First-principles data

MS0 predicts that Na2TaVS4 (P-6m2) (remark: doubtful: the gap is so narrow that the bands may be crossed or inverted) has a calculated energy band gap of 0.02 eV.
HSE predicts that HfNb6C2N5 (Imm2) (under 12 GPa pressure) has a calculated energy band gap of 0.00 eV.
mBEEF predicts that Mo3Co2NiSi3 (P3m1) (+2% uniaxial strain along [1-100]) has a calculated energy band gap of 0.00 eV.
HSE predicts that CdHg2S3 (Cc) has a calculated energy band gap of 0.95 eV.
vdW-DF-cx gives Ga3AlN2As2 (Pm) ((001) biaxial strain, ε = -2%) a calculated energy band gap of 0.00 eV.
rev-vdW-DF2 predicts that ScGeTe4 (Cmc21) (under 6 GPa pressure) has a calculated energy band gap of 0.00 eV.
HSE06+D3(BJ) predicts that C10H6Tl2F4N4 (C2/m) (under 4 GPa pressure) has a calculated energy band gap of 2.95 eV.
HSEsol predicts that PtAg2Au2 (Cm) has a calculated energy band gap of 0.00 eV.